DFT results

We ran rSCAN on cubic Hf₃Sn (Pm3̄m, #221) (in the Ti₃Sn lattice) and found that its near-Fermi-level density of states (DOS, window half-width ≈ 0.2 eV) is 0.833 states/eV per atom and its Fermi-surface average of vF is 3.947 10⁵ m/s. When Zn2Cd2SeTe3 (Amm2) is calculated with DFT-HSE06, the calculated band gap is 1.33 eV. We ran DFT (LDA) on tetragonal Li₂Te (P4/nmm, #129) and found that its formation energy from the elements is -1.01 eV atom⁻¹. In the lab, Li2Te (Fm-3m) shows a formation enthalpy of -355.64 kJ/mol (298.15 K). We ran DFT-PBEsol on rhombohedral SnPbO₃ (R3, #146) (remark: doubtful: the cell and its end members may not have kept one structure) and found that its ΔE_mix vs. R3̄ Pb₂O₃ and R3̄ Sn₂O₃ is 5.285 meV per atom. When hexagonal TlCoCl₃ (P6₃/mmc, #194) (biaxial ε∥ = -0.8%, (101̄0) plane) is calculated with DFT-r2SCAN, the mean atomic volume is 24.3 Å³ per atom. We ran DFT-PBEsol on tetragonal TiVGe (P4/nmm, #129) and found that its mean atomic volume is 14.6 Å³ per atom. We ran DFT-PBEsol on tetragonal SrCaO₂ (P4/mmm, #123) (1/1 SL) and found that its mean atomic volume is 15.3 Å³ per atom. We ran DFT-r2SCAN on Al5C3N (P63mc) and found that its static εr is 14.0. When trigonal Mo₃S₃Se₂Te (P3m1, #156) is calculated with rVV10, the min. optical phonon freq. at Γ (imag. as negative) is 20.10 cm^-1. When orthorhombic Au₂SiSe₃ (Imm2, #44) is calculated with DFT-HSE06, the formation energy from the elements is -0.12 eV atom⁻¹. When K3LiO2 (Ibam) is calculated with DFT-PBEsol, the static εr is 11.2. When hexagonal ZrO (P-62m) (+5.4% shear strain between [0001] and [1-100]) is calculated with DFT-r2SCAN (remark: without LO-TO splitting), the ω_max(Γ) is 542 cm^-1.